{"formula": "ordered ZnSe0.5Te0.5", "sg": "Cm, #8", "case": "(010) surface plane, 8.3 Å slab", "xc": "hybrid DFT (HSE06)", "specific surface energy [J m⁻²]": 0.28}
{"formula": "La6AgGa", "sg": "I4/mmm", "case": "(100) surface, 13.3 Å film", "xc": "HSEsol", "remark": "doubtful: it includes the strain energy of another functional's geometry", "specific surface energy [J m⁻²]": 0.76}
{"formula": "Al5Ni3PtIr", "sg": "P4mm, #99", "case": "(110) surface plane, 8.2 Å slab", "xc": "SevenNet-0 (machine-learned potential)", "specific surface energy [J m⁻²]": 1.22}
{"formula": "ordered In0.25Al0.75As0.25Sb0.75", "sg": "Cm, #8", "case": "(010) surface plane, 10.8 Å slab", "xc": "PET-OMAD-S (machine-learned potential)", "specific surface energy [J m⁻²]": 0.54}
{"formula": "CoSe2", "sg": "Fd-3m", "case": "(001) surface, 9.6 Å film", "xc": "DFT (LDA)", "remark": "doubtful: it includes the strain energy of another functional's geometry", "specific surface energy [J m⁻²]": 0.59}
{"formula": "Na3Ba3As2Bi", "sg": "P-62m, #189", "case": "(10-10) surface plane, 14.2 Å slab", "xc": "DFT (PBEsol)", "specific surface energy [J m⁻²]": 0.54}
{"formula": "Ag4AuBa5", "sg": "P4/mmm, #123", "case": "(110) surface plane, 8.5 Å slab", "xc": "r2SCAN+rVV10", "specific surface energy [J m⁻²]": 0.61}
{"formula": "Al3Zn2", "sg": "P-3m1, #164", "case": "(10-10) surface plane, 9.7 Å slab", "xc": "DFT (LDA)", "remark": "doubtful: it includes the strain energy of another functional's geometry", "specific surface energy [J m⁻²]": 1.06}
{"formula": "Pd8Mg", "sg": "I4/mmm, #139", "case": "(110) surface plane, 11.7 Å slab", "xc": "r2SCAN+SOC", "specific surface energy [J m⁻²]": 1.67}
{"formula": "InCu3Au2", "sg": "P-62m, #189", "case": "(10-10) surface plane, 12.7 Å slab", "xc": "PET-OMat-S (machine-learned potential)", "remark": "doubtful: the cells may differ in a second way, such as a distortion that only some of them made, so their differences needn't come from the stated change", "specific surface energy [J m⁻²]": 0.92}
{"formula": "Ni2PtCoFe2", "sg": "P4mm, #99", "case": "(110) surface plane, 7.3 Å slab", "xc": "MACE-MPA-0 (machine-learned potential)", "specific surface energy [J m⁻²]": 2.21}
{"formula": "Cs2UO4", "sg": "I4/mmm", "case": "(100) surface, 10.9 Å film", "xc": "MACE-MPA-0 (machine-learned potential)", "specific surface energy [J m⁻²]": 0.51}
{"formula": "Rh4Ni", "sg": "I4/m", "case": "(101) surface, 9.4 Å film", "xc": "PET-OMat-S (machine-learned potential)", "specific surface energy [J m⁻²]": 2.47}
{"formula": "MgB", "sg": "R-3m", "case": "(11-20) surface, 6.2 Å film", "xc": "DFT (LDA)", "remark": "doubtful: it includes the strain energy of another functional's geometry", "specific surface energy [J m⁻²]": 1.76}
{"formula": "CrWN2", "sg": "R3m", "case": "(11-20) surface, 4.3 Å film", "xc": "DFT (r2SCAN)", "remark": "not the ground state", "specific surface energy [J m⁻²]": 2.42}
{"formula": "Al5Ni2RuTi2", "sg": "P4/mmm, #123", "case": "(110) surface plane, 4.1 Å slab", "xc": "DFT (PBEsol)", "specific surface energy [J m⁻²]": 1.99}
{"formula": "Ti3Bi", "sg": "I4/mcm", "case": "(100) surface, 10.7 Å film", "xc": "PET-OMAD-S (machine-learned potential)", "specific surface energy [J m⁻²]": 1.12}
{"formula": "BaGeP2", "sg": "I-42d, #122", "case": "(110) surface plane, 15.2 Å slab", "xc": "HISS", "remark": "doubtful: it includes the strain energy of another functional's geometry", "specific surface energy [J m⁻²]": 0.50}
{"formula": "Ag2SiTe3", "sg": "Cc, #9", "case": "(010) surface plane, 6.6 Å slab", "xc": "HISS+SOC", "remark": "doubtful: it includes the strain energy of another functional's geometry", "specific surface energy [J m⁻²]": 0.34}
{"formula": "Al4ZnIr5", "sg": "P4/mmm, #123", "case": "(101) surface plane, 11.7 Å slab", "xc": "rev-vdW-DF2", "remark": "doubtful: it includes the strain energy of another functional's geometry", "specific surface energy [J m⁻²]": 3.01}
{"formula": "PtHfSi", "sg": "P2_1/m, #11", "case": "(010) surface plane, 3.9 Å slab", "xc": "DFT (PBEsol)", "specific surface energy [J m⁻²]": 2.37}
{"formula": "Pb4S2SeTe", "sg": "C2/m", "case": "(100) surface, 14.0 Å film", "xc": "DFT (PBEsol)", "specific surface energy [J m⁻²]": 0.49}
{"formula": "NiIrBaAs2", "sg": "I-4m2, #119", "case": "(100) surface plane, 6.0 Å slab", "xc": "hybrid DFT (HSE06)", "remark": "doubtful: it includes the strain energy of another functional's geometry", "specific surface energy [J m⁻²]": 0.66}
{"formula": "Ni2HfAs2", "sg": "P-3m1, #164", "case": "(11-20) surface plane, 3.9 Å slab", "xc": "MACE-MPA-0 (machine-learned potential)", "specific surface energy [J m⁻²]": 1.13}
{"formula": "AlCd2AgS4", "sg": "I-42m, #121", "case": "(100) surface plane, 8.6 Å slab", "xc": "hybrid DFT (HSE06)", "specific surface energy [J m⁻²]": 0.64}
{"formula": "Ga2CoIr", "sg": "P4/mmm, #123", "case": "(110) surface plane, 4.2 Å slab", "xc": "DFT (PBEsol)", "specific surface energy [J m⁻²]": 1.77}
{"formula": "Ir2HfSc", "sg": "P4/mmm, #123", "case": "(110) surface plane, 11.0 Å slab", "xc": "HISS", "remark": "doubtful: it includes the strain energy of another functional's geometry", "specific surface energy [J m⁻²]": 2.28}
{"formula": "MoNbSi", "sg": "Pnma, #62", "case": "(001) surface plane, 16.1 Å slab", "xc": "DFT (PBEsol)", "specific surface energy [J m⁻²]": 2.66}
{"formula": "In2Sn5", "sg": "Immm", "case": "(010) surface, 11.2 Å film", "xc": "DFT (PBEsol)", "specific surface energy [J m⁻²]": 0.42}
{"formula": "ThCr2Si2-type Ir2TbSi2", "case": "(100) surface plane, 8.1 Å slab", "xc": "hybrid DFT (HSE06)", "remark": "doubtful: it includes the strain energy of another functional's geometry", "specific surface energy [J m⁻²]": 2.31}
{"formula": "NiPt2", "sg": "I4_1/amd, #141", "case": "(001) surface plane, 17.1 Å slab", "xc": "SevenNet-l3i5 (machine-learned potential)", "specific surface energy [J m⁻²]": 2.17}
{"formula": "Ni3CoFe", "sg": "I4mm, #107", "case": "(110) surface plane, 3.5 Å slab", "xc": "MEAM (force field)", "specific surface energy [J m⁻²]": 2.00}